Simulation summary

| Formula | Space group | Case | Method | Remark | Computed band gap [eV] |
|---|---|---|---|---|---|
| strontium hexafluorogermanate (SrGeF6) | Fm-3m, cubic | - | HSE06 | doubtful: two programs disagree under PBEsol | 8.66 |
| TiCu2Ag2Se4 | I-42m, tetragonal | fixed Ag2Cu2TiS4 cell | PBE0 | - | 2.87 |
| Cr3Ga | Fm-3m | - | HSE06 | - | 0.00 |
| SnRuCa | P4/nmm, tetragonal | - | HSE06 | - | 0.00 |
| ordered Mg0.5Hg0.5S | R3m, rhombohedral | at 4 GPa | HSE06 | - | 1.80 |
| Na2MgTiSe4 | I-4 | at 1 GPa | DD-r²SCANH | - | 3.65 |
| YCdRbBr5Cl | P1, triclinic | - | DD-PBE0 | - | 6.16 |
| In2Pd3Ni | P-3m1, trigonal | - | PBEsol | - | 0.00 |
| Mg3Zn3Se5Te | P3m1, trigonal | - | LDA | - | 0.39 |
| Ag4PtPd4 | I4/mmm, tetragonal | +2% strain along [001], no Poisson relaxation | PBEsol | - | 0.00 |
| AlGaAu3Sb5 | R3m, rhombohedral | fixed In3GaAlSb5 cell | HSE06 | - | 0.00 |
| YNiAs | P-6m2 | - | HISS | - | 0.00 |
| InZn | C2/m | - | HISS+SOC | - | 0.00 |
| Mo2Ta2CN | Imm2, orthorhombic | - | HSE06 | - | 0.00 |
| zinc gallate spinel | - | +3% strain along [110], no Poisson relaxation | HSE06 | - | 4.08 |
| InMg2SbN4 | Pmn2_1, orthorhombic | - | HSE06 | - | 2.27 |